With DFT (PBE), we obtain for a 2D form of Mo₃ReS₈ an a of 6.333 angstrom, a unit cell dimension b of 11.08 angstrom, a mean nearest-neighbour (NN) spacing of 2.402 angstrom, a geometric thickness (center to center of the outermost atoms) of 3.254 angstrom and an average distance from Mo to its 6 nearest neighbors of 2.416 angstrom.
Calculations on orthorhombic AgCuInPt in Pmmm with DFT (PBE) yield an a of 3.982 angstrom, a unit cell dimension b of 3.989 angstrom and a c of 4.178 angstrom.